Simulation summary

## hexagonal Ba3Mg3In2Ga (P-62m)
PBEsol results
bulk modulus: 29 GPa

## rhombohedral InGeP (R3m)
PET-OMAD-S (machine-learned potential) results
bulk modulus: 38 GPa

## rhombohedral platinum diselenide (R-3m)
vdW-DF2 results
bulk modulus: 32 GPa

## tetragonal CdZnHfSe4 (I-4)
PET-OMat-S (machine-learned potential) results
bulk modulus: 23 GPa